Computed values

According to r2SCAN+rVV10, an inhibitor layer of pyridine (bound by pyridine → pyridine*) on amorphous SiO2 with 4.1×10¹⁴ OH/cm² (1.45 nm² surface unit cell) (remark: this method missed its lab check on layers' densities and losses; one more molecule would fit; one patch of a glass that a learned potential made; the slab has a lower form; this layer may not form) has a coverage-dependent reaction energy per added molecule (1.4 to 2.1 molecules per nm²) of -0.77 eV and a coverage-dependent reaction energy per added molecule (2.1 to 2.8 molecules per nm²) of -0.64 eV. According to optB88-vdW on rev-vdW-DF2 geometries, an ordered monolayer of the phosphonic acid C8H19O3P (R-PO(OH)2 → RPO3* + H2, R = octyl) on bare Cu(100) surface (remark: not checked against measurements; a small difference, which magnifies errors) has a differential reaction energy per molecule from 3.94 to 4.51 molecules/nm² (negative = favorable) of 0.0 eV and a differential reaction energy per molecule from 4.51 to 5.26 molecules/nm² (negative = favorable) of 2.5 eV. According to ωB97M-V//r2SCAN+rVV10, an inhibitor layer of pentanenitrile (bound by BuCN + H* → C5H10N*) on amorphous Al2O3 with 7.2×10¹⁴ OH/cm² (1.11 nm² surface unit cell) (remark: r2SCAN+rVV10 missed its lab check on layers' densities and losses; one patch of a glass that a learned potential made; sensitive to the site; the slab has a lower form; this layer may not form) has a coverage-dependent reaction energy per added molecule (0 to 0.9 molecules per nm²) of -1.00 eV, a coverage-dependent reaction energy per added molecule (0.9 to 1.8 molecules per nm²) of -1.28 eV, a coverage-dependent reaction energy per added molecule (1.8 to 2.7 molecules per nm²) of -0.85 eV, a coverage-dependent reaction energy per added molecule (2.7 to 3.6 molecules per nm²) of -1.31 eV, a coverage-dependent reaction energy per added molecule (3.6 to 4.5 molecules per nm²) of -0.85 eV and a coverage-dependent reaction energy per added molecule (4.5 to 5.4 molecules per nm²) of -0.23 eV. At the r2SCAN+rVV10 level, an inhibitor layer of ethanol (bound by EtOH → C2H5O* + ½ H2) on bare Ru(0001) (1.57 nm² cell) (remark: this method missed its lab check on layers' densities and losses) shows a coverage-dependent reaction energy per added molecule (4.4 to 5.1 molecules per nm²) of -0.46 eV, a coverage-dependent reaction energy per added molecule (5.1 to 5.7 molecules per nm²) of -0.53 eV and a coverage-dependent reaction energy per added molecule (5.7 to 6.3 molecules per nm²) of -0.33 eV. According to optB88-vdW//r2SCAN+rVV10, an inhibitor layer of phenylphosphonic acid (bound by PhPO3H2 + OH* → PC6H5O3* + H* + H2O) on amorphous HfO2 with 6.7 OH per nm² (1.19 nm² cell) (remark: r2SCAN+rVV10 missed its lab check on layers' densities and losses; one patch of a glass that a learned potential made; the first product reacted further) has a coverage-dependent reaction energy per added molecule (0 to 0.8 molecules per nm²) of -1.82 eV, a coverage-dependent reaction energy per added molecule (0.8 to 1.7 molecules per nm²) of -1.94 eV, a coverage-dependent reaction energy per added molecule (1.7 to 2.5 molecules per nm²) of -2.02 eV, a coverage-dependent reaction energy per added molecule (2.5 to 3.3 molecules per nm²) of -1.16 eV and a coverage-dependent reaction energy per added molecule (3.3 to 4.2 molecules per nm²) of -0.20 eV. According to optB88-vdW on rev-vdW-DF2 geometries, an ordered monolayer of the phosphonic acid C12H27O3P (R-PO(OH)2 → RPO3H* + ½ H2, R = dodecyl) on bare W(110) surface (remark: not checked against measurements; a small difference, which magnifies errors) has a differential reaction energy per molecule from 3.54 to 4.04 molecules/nm² (negative = favorable) of -4.4 eV and a differential reaction energy per molecule from 4.04 to 4.72 molecules/nm² (negative = favorable) of -5.4 eV.